Compound, Space group, System, Method, Remark, Result
Pb4CdTeSSe3, Pm, -, DFT (PBEsol), -, effective mass of electrons 0.15 m_0
BaOsCoO6, P312, "neutral H interstitial (H_i), 27-atom supercell", DFT (PBEsol), "doubtful: the moment doesn't fit the electron count, so bands are partly filled on this k-mesh", theoretical energy gap between occupied and unoccupied states 0.000 eV
Ir2Pd3, R-3m, -, DFT (PBEsol), -, elastic tensor component C33 441.3 GPa; elastic tensor component C44 88.47 GPa; Hill-averaged Poisson ratio 0.315; polycrystalline longitudinal sound velocity 5.033 km s⁻¹; aggregate shear-wave velocity V_S 2.616 km s⁻¹; Debye temperature (elastic) 359.0 K
Fe4Pt4Ni, I4/mmm, "(100) facet, slab thickness = 4.0 Å", MACE-MPA-0 (machine-learned potential), -, surface energy σ 2.14 J/m2
2H-molybdenum(IV) selenide, P63/mmc, "Ru-for-Mo substitution (Ru_Mo), 1 out of 8", B3LYP, -, theoretical energy gap between occupied and unoccupied states 0.000 eV; total magnetic moment per cell 2 Bohr magnetons; largest atomic spin magnetic moment 0.767 Bohr magnetons
ZrTiGe2O8, P2, "Pd substituting for Ge (site 1 of 2), 1 in 4", DFT-LDA, doubtful: it includes the strain energy of another functional's geometry, energy of substitution 4.36 eV
MgLa2Ge2, P4/mbm, "neutral Ge monovacancy (V_Ge), 30-atom supercell", HSE06 hybrid DFT, -, N(E) within ~0.4 eV of E_F 0.339 states/eV per atom
HfPo, P63/mmc, "neutral Hf monovacancy (V_Hf), Hf-rich environment, 36 atoms per supercell", PET-MAD-S 1.6 (machine-learned potential), -, formation energy E_f -2.35 eV
ordered PbZr0.5Ti0.5O3, Cm, "Sb-for-Zr substitution (Sb_Zr), 1 out of 4", r2SCAN+SOC, doubtful: it includes the strain energy of another functional's geometry, energy of substitution 7.84 eV
MgCdCuZn3O6, P3, -, SevenNet-0 (machine-learned potential), -, enthalpy of formation -1.39 eV per atom
CdCo2F6, P-31m, "(10-10) facet, slab thickness = 17.9 Å", LDA+U, -, magnetization M 0.67 μ_B/atom
ordered Cd0.5Hg0.5S0.25Te0.75, Cm, "(010) facet, slab thickness = 9.0 Å", HSE06 hybrid DFT, -, electron affinity χ 4.04 eV
LuCuO2, P63/mmc, "Ti-for-Lu substitution (Ti_Lu), 1 out of 8", r2SCAN+D3(BJ)-ATM, "doubtful: the run may have ended in a false, metastable or unconverged electronic or spin state", energy of substitution 2.48 eV
ScInTiZnN, Pmmm, -, RPA@r2SCAN, -, "energy of mixing ΔE_mix (reference states: Sc2TiZnN and In2TiZnN, both in space group P4/mmm) -52.84 meV/atom"
BiIn2SbTe6, -, atomically thin sheet, r2SCAN+rVV10, -, theoretical widest gap in the density of states around E_F 0.469 eV; theoretical energy gap between occupied and unoccupied states 0.469 eV
InAlBSb3, Imm2, "neutral In monovacancy (V_In), 30-atom supercell, elemental reference states", OFR2, doubtful: it includes the strain energy of another functional's geometry, formation energy E_f 0.98 eV
cadmium diarsenide (CdAs2), I4122, "Zn-for-Cd substitution (Zn_Cd), 1 out of 8", r2SCAN meta-GGA, -, energy of substitution 0.08 eV
Ca2Zr3O8, C2/m, "(100) facet, slab thickness = 10.5 Å", DFT-LDA, -, ionisation energy 4.40 eV
ordered MgGeP0.5SbAs0.5, C2, -, HSE06 hybrid DFT, -, volume 26.9 Å³ per atom
NiAl5, I4/mcm, "neutral Al on the Ni site (Al_Ni), 48-atom supercell", DFT-LDA, -, N(E) within ~0.4 eV of E_F 0.293 states/eV per atom
Na6OTe2, P-3m1, "neutral Te monovacancy (V_Te), 27-atom supercell, elemental reference states", HSE06 hybrid DFT, doubtful: it includes the strain energy of another functional's geometry, formation energy E_f 4.10 eV
Sc2In3AlN6, Pmm2, "P-for-N substitution (P_N) (site 4 of 6), 1 out of 12", M11, -, theoretical widest gap in the density of states around E_F 6.300 eV; theoretical energy gap between occupied and unoccupied states 6.300 eV
YAgSn2S4, P2/m, -, r2SCAN meta-GGA, -, volume 23.1 Å³ per atom
Ca6Mg2N, Fm-3m, "(111) surface, 11.8 Å film", HSE06 hybrid DFT, doubtful: it includes the strain energy of another functional's geometry, surface energy σ 0.57 J/m2